First-principles data

Formula	Space group	Case	Theory	Mean transverse strain [%]
beta-Si3N4	P63/m	+0.75% uniaxial strain along [0001]	DFT-PBEsol	-0.140
Al2PAs	#156	ε_[0001] = +2%, uniaxial	DFT (LDA)	-0.412
In3PAs2	#156	ε_[0001] = -2%, uniaxial	DFT-PBE	0.492
Ti2Si3C5	#156	ε_[0001] = -0.5%, uniaxial	DFT-PBEsol	0.124